Computed values

## monoclinic InBiSb2Te6 [C2], Imm2 site ordering, fraction of unlike pairs = 42%
LDA results
remark: doubtful: it includes the strain energy of another functional's geometry
energy relative to the Imm2 order with 67% unlike pairs: -2.736 meV/atom